{"formula": "(101) MoW3 surface", "sg": "No. 71", "case": "outermost layer W, subsurface W and W", "xc": "r²SCAN", "electron work function [eV]": 4.04}
{"formula": "(001) Cr2ThGe2 surface", "sg": "No. 139", "case": "outermost layer Th, subsurface Ge", "xc": "r²SCAN", "electron work function [eV]": 2.72}
{"formula": "(111) cubic Laves phase Co2Y surface", "sg": "No. 227", "case": "outermost layer half a layer of Co, subsurface Y", "xc": "r²SCAN", "electron work function [eV]": 2.60}
{"formula": "(10-10) In3Ni2 surface", "sg": "No. 164", "case": "outermost layer In, subsurface NiIn", "xc": "r²SCAN", "electron work function [eV]": 4.14}
{"formula": "(10-1) vanadium diarsenide surface", "sg": "No. 12", "case": "outermost layer As, subsurface As and V", "xc": "r²SCAN", "electron work function [eV]": 5.09}
{"formula": "(110) Al3Ga2O8 surface", "sg": "No. 12", "case": "outermost layer O, subsurface O and Ga", "xc": "r²SCAN", "electron work function [eV]": 6.76}
{"formula": "(001) AuAgTa surface", "sg": "No. 129", "case": "outermost layer Ag, subsurface Au", "xc": "r²SCAN", "electron work function [eV]": 4.10}
{"formula": "hcp Ru", "sg": "P63/mmc", "case": "(10-11) surface, ending in Ru over Ru", "xc": "r²SCAN", "electron work function [eV]": 4.95, "observed": "Ru (hexagonal close packed, P63/mmc): work function = 4.71 eV"}
{"formula": "(110) copper iron tin sulphide surface", "sg": "No. 111", "case": "outermost layer half a layer of Cu, subsurface S", "xc": "r²SCAN", "electron work function [eV]": 5.38}
{"formula": "(102) Al4IrEuSi2 surface", "sg": "No. 123", "case": "outermost layer Al, subsurface Si", "xc": "r²SCAN", "electron work function [eV]": 4.32}
{"formula": "(001) Cr3CAs surface", "sg": "No. 63", "case": "outermost layer CrAs, subsurface Cr", "xc": "r²SCAN", "electron work function [eV]": 4.31}
{"formula": "(01-12) Rh4Sc3Ca surface", "sg": "No. 166", "case": "outermost layer half a layer of Sc, subsurface 2 Rh", "xc": "r²SCAN", "electron work function [eV]": 3.25}
{"formula": "(001) BaFe2IrO8 surface", "sg": "No. 2", "case": "outermost layer O, subsurface FeO", "xc": "r²SCAN", "electron work function [eV]": 5.68}
{"formula": "rock-salt ZrC", "sg": "Fm-3m", "case": "(111) surface, ending in half a plane of Zr over C", "xc": "r²SCAN", "electron work function [eV]": 2.54, "observed": "ZrC (Fm-3m): work function = 3.8 eV"}
{"formula": "Zr3N", "sg": "Cmme", "case": "(010) surface, ending in Zr2N over Zr2N", "xc": "r²SCAN", "electron work function [eV]": 3.32}
{"formula": "(001) Y3Si4 surface", "sg": "No. 63", "case": "outermost layer Si, subsurface Y", "xc": "r²SCAN", "electron work function [eV]": 4.48}